First-principles data

Within RPBE on rescaled r2SCAN geometries, a free-standing [2-1-10] NW (diameter 0.48 nm) of MoP (molybdenum phosphide) (P-6m2) (4-atom Mo2P2 repeat unit) (remark: this method missed its lab check on elements' work functions) is found to have a work function of 4.32 eV.

An In atom (bonded to 5 O at 2.06 to 2.27 Å) in amorphous phase of InGaZnO4 (270 K/ps quench) (pristine, quenched model 2) was studied in r2SCAN with semicore states (remark: such values missed their lab check, which had only other elements; a learned potential made the glass), where its quadrupole coupling C_Q of ¹¹⁵In equals 475 MHz.

Within r2SCAN-D4//ωB97X-D3(BJ), the dissociation of LaCl2I into LaCl2 and I in the gas phase (remark: not checked against measurements; includes a large, rough spin-orbit shift) is found to have a bond dissociation energy at 0 K of 3.82 eV.

Within r2SCAN+rVV10, Ti-doped m-Hf0.5Zr0.5O2 (P21/c), 6.25 cat% Ti (coherent with the (111) plane of the polar phase at +3% biaxial strain, in its own most stable orientation, one SQS supercell (Hf15Zr15Ti2O64)) (remark: not checked against measurements) is found to have a mean static permittivity (at fixed strain) of 21.5, a static permittivity normal to the film (at fixed strain, with its long axis at about 55° to the film's normal, its twofold axis at about 55° to the film's normal and the normal within its obtuse angle) of 21.8, a mean optical permittivity of 4.98, a lowest principal static permittivity (at fixed strain) of 17.0, a middle principal static permittivity (at fixed strain) of 22.6 and a highest principal static permittivity (at fixed strain) of 24.9.

Sn replacing Li in ferroelectric TaLiO3 was studied in r2SCAN with HSE06 band edges (remark: a further charge may be stable), where its highest stable charge equals 3 e and its lowest stable charge equals 1 e.

Within ωB97X-D3(BJ), the metathesis reaction HfF4 + Al(C2H5)3 → Hf(C2H5)F3 + Al(C2H5)2F in the gas phase is found to have a reaction entropy at 298 K and 1 bar of 33.0 J/(mol K) and a zero-point contribution to the reaction enthalpy of -0.1 kJ/mol.

CaPtGe2 (calcium platinum germanide) (Immm) (r2SCAN-optimized geometry with lattice parameters a < b < c) was studied in DFT (PBEsol), where its ballistic conductance per area (across the (111) plane) equals 0.399 ×10¹⁵ S/m².

Within DFT (r2SCAN), Ta replacing Ru in intermetallic RuAl (Pm-3m) is found to have a Bader charge of Ta of 0.79 e, a magnetic moment of Ta of 0.0 μB, a relaxation volume of 7.1 Å³, a shortest Ta-Al distance of 2.77 Å and a shortest Ta-Ru distance of 2.82 Å.

Within PBEsol on r2SCAN geometries, the (111) CTB in GaP (gallium phosphide) (F-43m) (rotation twin, with 10×10²⁰ conduction electrons per cubic centimetre) (remark: not checked against measurements) is found to have a fault energy of 9.5 mJ/m².

the metathesis reaction Si(OCH3)4 + AlH3 → SiH(OCH3)3 + AlH2(CH3O) in the gas phase was studied in ωB97X-D3(BJ), where its Si-O distance (reacting bond in the first reactant) equals 1.63 Å, its Si-O Mayer bond order (reacting bond in the first reactant) equals 1.21, its Hirshfeld charge on the Si in the first reactant equals 0.55 e, its Al-H distance (reacting bond in the second reactant) equals 1.59 Å, its Al-H Mayer bond order (reacting bond in the second reactant) equals 0.95 and its Hirshfeld charge on the Al in the second reactant equals 0.49 e.

The reaction N-H* + Ru(EtCp)(NC4H4) → N-Ru(EtCp)* + pyrrole (Ru(EtCp)(NC4H4) = (ethylcyclopentadienyl)(pyrrolyl)ruthenium) at a full inhibitor layer of acetylacetone (enol) (bound by Hacac + NH2* → C5H7O2* + NH3; 3.4 per nm²) on a-Si3N4 with an areal density of 4.3 per nm² for NH2 and 4.3 per nm² for NH (cell footprint 1.16 nm², gas pressure set to 10 Pa) was studied in transition-state theory on HSE06-D3(BJ)//r2SCAN+rVV10 (remark: not checked against measurements; from a constrained structure, not a true saddle; its edge-sharing tetrahedra may be unusually reactive; one patch of a glass that a learned potential made; the slab has a lower form; with estimated vibrations), where its Arrhenius activation energy of the reaction from the adsorbed state (250 °C) equals 5.95 eV, its log10 of the rate constant of the reaction from the adsorbed state in s⁻¹ (250 °C) equals -45.1 and its log10 of the reaction probability per collision (250 °C) equals -57.0.

Within RPBE//rev-vdW-DF2, cyclo[CCHCHCHCHCH](ads) + O(ads) → cyclo[CCCHCHCHCH](ads) + OH(ads) on Rh(211) (remark: not checked against measurements) is found to have a reaction energy (each species adsorbed separately) of -0.11 eV.

Within rev-vdW-DF2, the reaction Ru(CH2CHCHCH2)(PhEt)* + O* → Ru(cyclo[C(CHCH3)CHCHCHCHCH])(CH2CHCHCH2)* + OH* on Ru(0001) (PhEt: ethylbenzene) (remark: this method missed its lab check; the barrier may be too low, as DFT didn't follow the whole path) is found to have an activation barrier from the separately adsorbed reactants of 1.60 eV.

body-centered cubic Ba (cell and coordinates from the r²SCAN meta-GGA) was studied in HSE06 + Boltzmann transport with a constant mean free path (remark: not checked against measurements; the structure isn't fully relaxed), where its transverse orbital magnetoresistance Δρ/ρ (averaged over three axes, with field times mean free path at 100 T nm) equals 0.46 %, its transverse orbital magnetoresistance Δρ/ρ (averaged over three axes, with field times mean free path at 1000 T nm) equals 32 %, its longitudinal orbital magnetoresistance Δρ/ρ (averaged over three axes, with field times mean free path at 100 T nm) equals 0.34 % and its longitudinal orbital magnetoresistance Δρ/ρ (averaged over three axes, with field times mean free path at 1000 T nm) equals 20 %.

the aqueous cleavage of the Si-N bond of Si(NH2)-NH at a corner of the cage Si4(NH)6, whose other corners bear H (a cluster model of silicon nitride) by water (3 further explicit waters, in pure water, associative path) was studied in ωB97M-V/SMD//B3LYP-D4 (remark: this method missed its lab check), where its Gibbs energy of the reactant complex relative to the separated reactants (25 °C) equals 7.8 kJ/mol, its Gibbs energy of the first transition state relative to the separated reactants (Si-O forms and H transfer, 25 °C) equals 78.0 kJ/mol, its Gibbs energy of the intermediate relative to the separated reactants (adduct, 25 °C) equals 34.9 kJ/mol, its Gibbs energy of the second transition state relative to the separated reactants (Si-N breaks, 25 °C) equals 42.3 kJ/mol and its Gibbs energy of the product complex relative to the separated reactants (25 °C) equals -87.0 kJ/mol.

Within PBEsol (partly with r2SCAN force constants) + T-matrix and Boltzmann transport, S replacing P in c-BP (charge +1, defect conc. 1E20 cm-3, w/o free-carrier scattering) (remark: the same calculation in r2SCAN missed its lab check on dopants that give free carriers) is found to have a lattice thermal conductivity at 300 K (free paths limited by boundaries to 20 nm) of 33.0 W/(m K), a lattice thermal conductivity at 300 K (free paths limited by boundaries to 100 nm) of 101 W/(m K) and a lattice thermal conductivity at 300 K (free paths limited by boundaries to 1000 nm) of 268 W/(m K).

Within ωB97X-D3(BJ), the gas-phase reaction Ru(EtCp)(dmpd) + Si(OH)(NH2)3 → Ru(OSi(NH2)3)(dmpd) + EtCpH (second reactant: a molecular model of a silanol on nitride; surface modeled: silicon nitride; EtCpH: 1-ethylcyclopentadiene, dmpd: 2,4-dimethylpentadienyl) (remark: the new group bends back onto the metal, which a surface may not allow) is found to have a reaction entropy at 298 K and 1 bar of 10.4 J/(mol K) and a zero-point contribution to the reaction enthalpy of -0.8 kJ/mol.

Within HSE06 + transition-state theory with r2SCAN prefactors, O vacancy in amorphous In–Zn–O with a cation ratio In:Zn of 2:1 (averaged over samples) (remark: a learned potential made the glass; not checked against measurements) is found to have a log10 of the defect's diffusivity in cm²/s (charge +2, at 100 °C) of -16.0, a log10 of the defect's diffusivity in cm²/s (charge +2, at 200 °C) of -12.8, a log10 of the defect's diffusivity in cm²/s (charge +2, at 300 °C) of -10.7 and a log10 of the defect's diffusivity in cm²/s (charge +2, at 400 °C) of -9.2.

rock-salt HfC (Fm-3m) (r2SCAN structure) was studied in LAK + Boltzmann transport with a constant mean free path (remark: not checked against measurements), where its transverse orbital magnetoresistance Δρ/ρ (averaged over three axes, with field times mean free path at 100 T nm) equals 1.2 %, its transverse orbital magnetoresistance Δρ/ρ (averaged over three axes, with field times mean free path at 1000 T nm) equals 55 %, its longitudinal orbital magnetoresistance Δρ/ρ (averaged over three axes, with field times mean free path at 100 T nm) equals 0.092 % and its longitudinal orbital magnetoresistance Δρ/ρ (averaged over three axes, with field times mean free path at 1000 T nm) equals 1.9 %.

An O atom (neighbours Ga at 1.92 Å (which has 4 O), Ga at 1.94 Å (4 O), In at 2.34 Å (5 O), In at 2.38 Å (6 O); 3.14 Å from the defect) at an O vacancy holding two H (charge +1; as H2; the missing O was bonded to 1 In, 1 Ga and 1 Zn; nearest metals Ga at 2.0 Å, Zn at 2.0 Å, In at 2.9 Å, Ga at 3.1 Å and Ga at 3.2 Å) in amorphous In-Ga-Zn-O (In:Ga:Zn = 1:2:1) was studied in DFT (r2SCAN) (remark: a learned potential made the glass; this form is never the stable one in HSE06), where its net s spin on the atom (in its PAW sphere) equals 0.003 electrons and its net p spin on the atom (in its PAW sphere) equals 0.045 electrons.

Within DFT (r2SCAN), a Zn atom (bonded to 4 O; 3.75 Å from the defect) at an O vacancy (charge 0; the missing O was bonded to 4 Zn; nearest metals Zn at 1.6 Å, Zn at 1.7 Å, Zn at 1.7 Å, Zn at 1.9 Å and Zn at 3.7 Å) in gallium zinc oxide (amorphous, 1 Ga per 5 Zn) (remark: not checked against measurements; a learned potential made the glass; with the core hole its sign may differ) is found to have an initial-state Zn 1s binding-energy shift (relative to its element's mean in the defect-free film) of -0.08 eV and an initial-state Zn 1s binding-energy shift (relative to the same atom without the defect) of -0.04 eV.

Within r2SCAN+rVV10, the etch step HCl(g) → Cl (on 3 Nb) + H (on 3 Nb) (HCl breaking its H-Cl bond) on clean Nb(110) (cell area 1.23 nm²) (remark: not checked against measurements) is found to have a reaction energy (from the separated reactants to the product) of -3.80 eV.

Within hybrid DFT (HSE06), C replacing O paired with an O vacancy in ordered Hf0.5Zr0.5O2 (Pc) (polar orthorhombic phase, Hf and Zr in alternate (001) planes, charge +1, spin 1/2, on the O site with 2 Hf and 2 Zr at a mean 2.19 Å and the O site with 2 Hf and 2 Zr at a mean 2.19 Å, about C1 symmetry, nucleus: C with 2 Hf at 2.15 to 2.19 Å and 2 Zr at 2.32 to 2.45 Å, part of the defect and with the most spin) (remark: this charge is never the stable one) is found to have an isotropic ¹³C hyperfine coupling a of 37.9 MHz, an axial ¹³C hyperfine coupling b (A∥ = a + 2b) of 57.2 MHz, a net spin on the atom (in its Voronoi cell) of 0.690 electrons, a net s spin on the atom (in its PAW sphere) of 0.017 electrons and a net p spin on the atom (in its PAW sphere) of 0.334 electrons.

an O vacancy near the interface of the (001) face of monoclinic HfO2 on amorphous SiO2 (1.5 Å into the monoclinic HfO2 from interface 1, total charge 0, reaction: the O vacancy + H2 → 2 H on its cations) was studied in r2SCAN+rVV10 (remark: one path at one site in one model; the H2 is bound to the site; the start was held apart, and is no minimum; not checked against measurements), where its reaction energy (final less initial state) equals -1.35 eV.

Within hybrid DFT (HSE06), interstitial Mo in cubic GaAs (remark: a lower state may be missing; this method missed its lab check on levels) is found to have an emission width at 300 K (hole capture at charge 0) of 0.23 eV.

The reaction O-H* + SiPh(OMe)3 → O-SiPh(OMe)2* + MeOH (SiPh(OMe)3 = trimethoxy(phenyl)silane) on amorphous Al2O3 surface with an OH density of 7.2 nm⁻² (cell footprint 2.22 nm², gas pressure set to 10 Pa) was studied in transition-state theory on r2SCAN+rVV10 (remark: not checked against measurements; one patch of a glass that a learned potential made; the slab has a lower form; with estimated vibrations), where its Arrhenius activation energy of desorption of the gaseous product (250 °C) equals 0.71 eV, its log10 of the prefactor of desorption of the gaseous product in s⁻¹ (250 °C) equals 16.6 and its log10 of the rate constant of desorption of the gaseous product in s⁻¹ (250 °C) equals 9.8.

Within HSE06-D3//r2SCAN+rVV10, adsorbed ClF3 on CH3-terminated amorphous SiO2, with 4.1 CH3 per nm² bonded to surface Si (coverage 0.69 per nm², reacted: split into FCl (unbound), CH3F (with CH3 from the surface, unbound) and F (on Si), 2 Cl-F bonds opened) (remark: not checked against measurements; one small patch, and a learned potential made the glass; other products may be lower) is found to have a reactive adsorption energy from the gas (negative if exothermic) of -6.20 eV.

Within HSE06 on r2SCAN geometries, an O atom (bonded to 1 In, 1 Ga and 2 Zn; 3.74 Å from the defect) at an O vacancy (charge 0; the missing O was bonded to 1 In and 2 Zn; nearest metals In at 1.8 Å, Zn at 1.8 Å, Zn at 2.2 Å, Zn at 2.8 Å and In at 3.4 Å) in amorphous In-Ga-Zn-O (In:Ga:Zn = 1:1:2) (remark: such values missed their lab check; a learned potential made the glass) is found to have a quadrupole coupling C_Q of ¹⁷O of -3.42 MHz.

the gas-phase ion-pair formation e⁻ + AuCl(PH3) → Au(PH3)⁺ + Cl⁻ + e⁻ was studied in CCSD(T)//ωB97X-D3(BJ) (remark: not checked against measurements), where its thermochemical threshold energy at 0 K equals 7.45 eV.

C6H6 overlayer on Ti5Si3(0001) with both Si and Ti exposed (A = 1.44 nm²) was studied in rev-vdW-DF2 (remark: not checked against measurements; the program warned about an electronic state), where its mean adsorption energy per adsorbate (negative if bound) (0.7 per nm²) equals -1.93 eV, its mean adsorption energy per adsorbate (negative if bound) (1.4 per nm²) equals -1.90 eV and its mean adsorption energy per adsorbate (negative if bound) (2.1 per nm²) equals -1.83 eV.

the Ga–Mo pair (neutral atoms, isolated) (lowest-energy state found, zero impact parameter, as a function of c.m. collision energy) was studied in scalar-relativistic ωB97M-V (remark: not checked against measurements), where its distance of closest approach (at 1 eV) equals 2.010 Å, its distance of closest approach (at 3 eV) equals 1.842 Å, its distance of closest approach (at 10 eV) equals 1.604 Å, its distance of closest approach (at 30 eV) equals 1.362 Å, its distance of closest approach (at 100 eV) equals 1.081 Å and its distance of closest approach (at 300 eV) equals 0.836 Å.

Within PBEsol ΔSCF on r2SCAN+rVV10 geometries, a C atom (bonded to O and Mo, and to Ti of the surface) of intact adsorbed Mo(CO)6 on pristine TiN(100) (at a coverage of 0.86/nm²) (remark: not checked against measurements) is found to have a core-level C 1s binding-energy shift (relative to C bonded to O and Mo in gaseous hexacarbonylmolybdenum, after adding the adsorbate-free surface's work function) of -5.71 eV.